Computed values

compound & space group & functional & remark & magnetic moment [μB/atom] \\
\hline
KLuMg6S8 & R-3m & HSE06 & - & 0.0 \\
Na3CaSi8 & P-3m1 & r2SCAN & - & 0.0 \\
Re2SiO6 & P-31m & PBEsol & - & 0.0 \\
Ti2InB2 & P-6m2 & r2SCAN & - & 0.0 \\
CdSbO2Br & Cmcm & r2SCAN & - & 0.0 \\
ScGe2 & Cmcm & r2SCAN & - & 0.0 \\
Ca2Y6SbSe7 & P6_3/mmc & r2SCAN & - & 0.0 \\
Pr3Os4Al12 & P6_3/mmc & r2SCAN & 4f moments left out & 0.0 \\
TiTa3W9Ru2 & I4mm & r2SCAN & - & 0.0 \\
VMoO5 & P4/n & r2SCAN+U+rVV10 & - & 0.0 \\
PaFeSb & F-43m & r2SCAN & - & 0.0 \\
Mg2MnCu3Bi3 & Imm2 & r2SCAN & - & 0.0 \\
Zr2ReCN & P4/nmm & r2SCAN & - & 0.0 \\
Cu5S2Cl3 & P3m1 & r2SCAN & - & 0.0 \\
LiSc3C & Pm-3m & r2SCAN & - & 0.0 \\
Li2Sc2O & Fd-3m & r2SCAN+rVV10 & the magnetic order is undecided & 0.3 \\
TiNb2Mo3Ga2 & C2 & r2SCAN & - & 0.0 \\
CaZrSb & I4/mmm & r2SCAN & - & 0.0 \\
Li5Cr2V5O12 & P1 & r2SCAN+U & - & 0.0 \\
WCo6Ga & Fm-3m & r2SCAN & - & 0.0 \\
Sn3GeS4 & R3 & r2SCANh & - & 0.0 \\
MgAl3NOF12 & P1 & r2SCAN+rVV10 & - & 0.0 \\
Ti4Se3S & P-6m2 & r2SCAN & - & 0.0 \\
Cu5Zn3Al3 & P3m1 & r2SCAN & - & 0.0 \\
Mo3Fe2CuN & Fd-3m & r2SCAN & the magnetic order is undecided & 0.9 \\
Zr2Nb6MoPb & P4/mmm & r2SCAN & - & 0.0 \\
Mn3FePt6 & Cm & r2SCAN & the magnetic order is undecided & 0.0 \\
Tc7C & R-3 & r2SCAN & - & 0.0 \\
Na2InAlTe4 & Pc & r2SCAN+rVV10 & - & 0.0 \\
Mg7Sn2Bi2 & R-3m & r2SCAN & - & 0.0 \\
Sr5Ti8Sn3O24 & Pmm2 & r2SCAN & - & 0.0 \\
Pr2Si2O7 & P21/c & r2SCAN & 4f moments left out & 0.0 \\